1. Pt2Cm2O7 (space group Fd-3m): r2SCAN cell volume per atom 13 Å3/atom
2. Ba7Sr4Ca (space group C2/m): r2SCAN first-neighbor distance r(Ba–Ca) 4.21 angstrom, first-neighbor distance r(Ba–Sr) 4.22 angstrom
3. Mg5HfPd4 (space group P4/mmm): r2SCAN first-neighbor distance r(Mg–Pd) 2.72 angstrom, Hf–Hf nearest-neighbor distance 3.09 angstrom
4. CsRbSnCl4 (space group I4mm): r2SCAN+rVV10 absolute value of the nuclear quadrupole coupling constant of rubidium 8.05 MHz, highest NQR transition frequency for Rb 4.03 MHz, Vzz at the Sn nucleus -1.18 ×10²¹ V/m², Sn quadrupolar asymmetry parameter ηQ 0.00
5. TiHg (space group P4/mmm): r2SCAN elastic constant C11 194 GPa, elastic constant C12 54.0 GPa, elastic constant C13 92.7 GPa, elastic constant C33 153 GPa, elastic constant C44 79.2 GPa, elastic constant C66 29.3 GPa
6. V2Pd9Ga (space group P4/mmm): r2SCAN maximum sphere-projected spin moment 1.65 μ_B
7. Ca3Cu2O4Cl2 (space group I4/mmm): r2SCAN+U absolute value of the nuclear quadrupole coupling constant of oxygen 6.13 MHz, highest NQR transition frequency for O 1.81 MHz, Vzz at the Cl nucleus -0.40 ×10²¹ V/m², Cl quadrupolar asymmetry parameter ηQ 0.00, absolute value of the nuclear quadrupole coupling constant of chlorine 0.795 MHz, highest NQR transition frequency for Cl 0.398 MHz
8. Na2TlPbCl6 (space group R3): r2SCAN+rVV10 magnetic moment 0.0 μB/atom
9. RbInH2 (space group Cmcm): r2SCAN electron occupation of the 1s subshell per hydrogen atom 1.2, occupied H 1s band center relative to the valence band maximum -3.83 eV
10. Sr2IrSn8 (space group P4/mmm): r2SCAN (remark: metallic, and in good metals electrons carry most of the heat) bulk/shear modulus ratio 1.85, longitudinal sound velocity 3.63 km s⁻¹, speed of sound (transverse waves) 2.03 km s⁻¹, Debye-averaged speed of sound 2.26 km s⁻¹, characteristic Debye temperature Θ 227 K, κ_min 0.48 W/(m K)
11. LaMg2Ni (space group Cmcm): r2SCAN bulk modulus B 53 GPa
12. CsDyMo2O8 (space group P2/c): r2SCAN hole effective mass along [001] 2.3 mₑ, m*h,b 3.2 mₑ, hole effective mass perpendicular to the bc plane 47 mₑ